Calculated properties

homogeneous gas-phase protolytic reaction between NbHF4 and H2 producing NbH2F3 and HF; ωB97X-D3(BJ); Nb-F distance (reacting bond in the first reactant) 1.86 Å; Nb-F Mayer bond order (reacting bond in the first reactant) 0.95; Hirshfeld charge on the Nb in the first reactant 1.05 e; H-H distance (reacting bond in the second reactant) 0.76 Å; H-H Mayer bond order (reacting bond in the second reactant) 1.00